Simulation summary

- bare TiN(100), reaction [C5H7O2]* + Hf(NMe2)4 → NMe2* + [C5H7O2]Hf(NMe2)3* (Hf(NMe2)4 = tetrakis(dimethylamido)hafnium) at a full inhibitor layer of acetylacetone (enol) (bound by Hacac → C5H7O2* + ½ H2; 3.4 per nm²), 1.78 nm² cell, gas at 10 Pa: transition-state theory on optB88-vdW//r2SCAN+rVV10 (remark: not checked against measurements; from a constrained structure, not a true saddle; with estimated vibrations) log10 of the reaction probability per collision (250 °C) -39.2
- bare W(110), reaction Mo(C6H6)2 → C12H11Mo* + H* (by C-H scission) at a full inhibitor layer of bis(dimethylamino)dimethylsilane (bound by SiMe2(NMe2)2 → SiC4H12N* + C2H6N*; 1.3 per nm²), 1.48 nm² cell, gas at 10 Pa: transition-state theory on rev-vdW-DF2//r2SCAN+rVV10 (remark: not checked against measurements; a structure isn't fully relaxed; the inhibitors move aside, over an unknown barrier; with estimated vibrations) log10 of the reaction probability per collision (250 °C) -8.5